{"formula": "fluorite-type LuH₂", "xc": "revPBE", "density of states within about 0.2 eV of the Fermi energy [states/eV per atom]": 0.195, "average Fermi velocity [10⁵ m/s]": 7.174}
{"formula": "NiPd", "sg": "R-3m", "case": "(11-20) surface, 8.1 Å film", "xc": "PW91", "density of states within about 0.2 eV of the Fermi energy [states/eV per atom]": 1.689, "DOS spin polarization near E_F [%]": -74.41, "largest local spin magnetic moment μ_spin [μ_B]": 0.957}